Computed values

Within RPBE on r²SCAN geometries, dissolved Au in MoSi2 in I4/mmm (rich limits set by the pure elements or spontaneous vacancies, ignoring other compounds) (remark: not checked against measurements; may not be converged with the cell's size; this route is in doubt) is found to have a Q_int (equilibrium, Mo-rich, from the most stable site) of 5.06 eV and a Q_int (equilibrium, Si-rich, from the most stable site) of 4.53 eV.
Within PBEsol on r²SCAN geometries, dissolved Mo in Ta2C in P-3m1 (rich limits set by the pure elements or spontaneous vacancies, ignoring other compounds) (remark: not checked against measurements) is found to have a Q_int (equilibrium, Ta-rich, from the most stable site) of 9.31 eV and a Q_int (equilibrium, C-rich, from the most stable site) of 10.31 eV.